Compound	Symmetry	System	Method	Remark	Result
alpha-quartz SiO2	P3221	B on Si's site next to F on O's site, charge -1, spin 1/2, about C1 symmetry, nucleus: O with 2 Si at 1.59 to 1.65 Å, 1.65 Å from the atom with the most spin	r2SCAN on HSE06 geometries	this charge is never the stable one; in a test radical the isotropic part was over 25% off the all-electron value	¹⁷O A_iso -131 MHz; axial component of the ¹⁷O hyperfine tensor, (A∥ − A_iso)/2 -12.3 MHz
InGaZnO4	#10	Si-vacancy pair (Si(Ga)–V(Ga)), Ga and Zn ordered in rows, charge -1, spin 1/2, about C1 symmetry, nucleus: O with 1 Ga at 1.89 Å and 1 Zn at 2.00 Å, with the most spin	PBEsol on HSE06 geometries	this charge is never the stable one	¹⁷O A_iso -20.5 MHz; axial component of the ¹⁷O hyperfine tensor, (A∥ − A_iso)/2 -74.0 MHz; ¹⁷O C_Q -7.06 MHz; net spin within the atom's Voronoi cell 0.495 electrons
monoclinic HfO2	P21/c	Ru on Hf's site, charge +2, spin 1, about C1 symmetry, nucleus: O with 1 Ru at 1.85 Å and 2 Hf at 2.25 to 2.26 Å, 1.85 Å from the atom with the most spin	r2SCAN on HSE06 geometries	in a test radical the isotropic part was over 25% off the all-electron value	¹⁷O A_iso -13.4 MHz; axial component of the ¹⁷O hyperfine tensor, (A∥ − A_iso)/2 -10.8 MHz
α-Al2O3	#167	O interstitial (O(i)), charge -1, spin 1/2, about C2 symmetry, nucleus: O with 4 Al at 1.82 to 1.99 Å, 2.16 Å from the atom with the most spin, mean of 2 alike	r2SCAN on HSE06 geometries	this charge is never the stable one; in a test radical the isotropic part was over 25% off the all-electron value	¹⁷O A_iso -30.7 MHz; axial component of the ¹⁷O hyperfine tensor, (A∥ − A_iso)/2 -7.81 MHz